DFT results

HSE06 hybrid DFT predicts that Co2(TeO3)Cl2 in No. 11 has a calculated smallest direct gap of 4.18 eV and a bandgap calculated with spin–orbit coupling (SOC) of 4.11 eV.
r²SCAN+rVV10 gives Tl3YBi2S6 in No. 12 a calculated smallest direct gap of 1.63 eV and a bandgap calculated with spin–orbit coupling (SOC) of 0.86 eV.
HSE06 hybrid DFT predicts that PuBr2Cl5 in No. 12 has a calculated smallest direct gap of 1.07 eV.
HSE06 hybrid DFT gives KLiTiN2 in C2/m a calculated smallest direct gap of 3.36 eV and a bandgap calculated with spin–orbit coupling (SOC) of 2.99 eV.
HSE06 hybrid DFT gives LaOF in No. 216 a calculated smallest direct gap of 6.72 eV and a bandgap calculated with spin–orbit coupling (SOC) of 6.67 eV.
r2SCAN meta-GGA predicts that InPuO4 in No. 65 has a calculated smallest direct gap of 0.88 eV and a bandgap calculated with spin–orbit coupling (SOC) of 0.80 eV.
HSE06 hybrid DFT predicts that CsNaCeSe3 in No. 11 has a calculated smallest direct gap of 2.00 eV, a bandgap calculated with spin–orbit coupling (SOC) of 1.71 eV and a calculated direct gap Eg,dir with spin-orbit coupling included of 1.79 eV.
HSE06 hybrid DFT predicts that Cs2CeV3F12 in R-3m has a calculated smallest direct gap of 0.10 eV.
HSE06 hybrid DFT gives CsBiFeCl6 in No. 5 a calculated smallest direct gap of 3.81 eV and a bandgap calculated with spin–orbit coupling (SOC) of 3.10 eV.
GW (G₀W₀@r²SCAN) gives Cd2TeS in No. 122 a calculated smallest direct gap of 1.84 eV, a quasiparticle weight at the valence band maximum of 0.77, a Z factor at the conduction band edge of 0.80, a bandgap calculated with spin–orbit coupling (SOC) of 1.72 eV and a calculated direct gap Eg,dir with spin-orbit coupling included of 1.72 eV.
HSE06 hybrid DFT predicts that RbPbCuCl6 in C2 has a calculated smallest direct gap of 0.99 eV and a bandgap calculated with spin–orbit coupling (SOC) of 0.93 eV.
HSE06 hybrid DFT gives RbGeI3 in Pnma a calculated smallest direct gap of 2.85 eV, a bandgap calculated with spin–orbit coupling (SOC) of 2.60 eV and a calculated direct gap Eg,dir with spin-orbit coupling included of 2.69 eV.
HSE06 hybrid DFT gives elpasolite Cs2LiLaCl6 a calculated smallest direct gap of 6.32 eV and a bandgap calculated with spin–orbit coupling (SOC) of 6.24 eV.
r²SCAN+rVV10 predicts that FrK4Cl5 in No. 71 has a calculated smallest direct gap of 5.15 eV, a bandgap calculated with spin–orbit coupling (SOC) of 4.96 eV and a calculated direct gap Eg,dir with spin-orbit coupling included of 5.00 eV.
HSE06 hybrid DFT predicts that KNaVSe3 in C2/c has a calculated smallest direct gap of 1.43 eV.
HSE06 hybrid DFT predicts that Li2PbGeS4 in No. 121 has a calculated smallest direct gap of 3.09 eV, a bandgap calculated with spin–orbit coupling (SOC) of 2.14 eV and a calculated direct gap Eg,dir with spin-orbit coupling included of 2.19 eV. In the lab, it shows a band gap of 2.41 eV (tetragonal).
HSE06 hybrid DFT predicts that C21H19P in P1 has a calculated smallest direct gap of 3.74 eV and a bandgap calculated with spin–orbit coupling (SOC) of 3.60 eV.
r2SCAN meta-GGA gives CmZnAsO in No. 129 a calculated smallest direct gap of 1.20 eV.
HSE06 hybrid DFT gives MnInF3 in No. 40 a calculated smallest direct gap of 3.33 eV.
HSE06 hybrid DFT gives Sr2CuO2F2 in No. 139 a calculated smallest direct gap of 3.79 eV.
HSE06 hybrid DFT gives C4H8CdO6 in No. 14 a calculated smallest direct gap of 6.33 eV and a bandgap calculated with spin–orbit coupling (SOC) of 6.27 eV.
HSE06 hybrid DFT predicts that CmMnSbO in No. 129 has a calculated smallest direct gap of 1.33 eV.
GW (G₀W₀@r²SCAN) predicts that 1:2 ordered perovskite Ba3NiNb2O9 has a calculated smallest direct gap of 3.91 eV, a bandgap calculated with spin–orbit coupling (SOC) of 3.75 eV, a quasiparticle weight at the valence band maximum of 0.68 and a Z factor at the conduction band edge of 0.78.
HSE06 hybrid DFT predicts that SrYCuTeSe2 in Cmcm has a calculated smallest direct gap of 1.65 eV, a bandgap calculated with spin–orbit coupling (SOC) of 1.42 eV and a calculated direct gap Eg,dir with spin-orbit coupling included of 1.53 eV.